Simulation summary

| formula | system | method | remark | BE(W 4f7/2) relative to the Fermi edge with single-line experimental calibration [eV] | W 4f7/2 chemical shift referenced to the substrate's own W 4f7/2 line [eV] | W 4f7/2 XPS shift due to initial-state effects, measured from the substrate's own peak [eV] | ΔBE_final(W 4f7/2) vs. substrate peak [eV] |
|---|---|---|---|---|---|---|---|
| pristine W(110) | surface W atom (bonded to H and 10 W, and to C of the adsorbate; level with the adsorbate-free surface's top heavy atom; one of 4 alike) beside the adsorbed product of the step AlMe2* → AlMe* + Me* (earlier: AlMe3 monomer dissociates at its bond to Me), surface coverage 0.88 nm⁻² | r2SCAN ΔSCF on r2SCAN+rVV10 geometries | its lab check passed, but had no case like this; the product may have lower forms | 31.24 | -0.15 | 0.02 | -0.17 |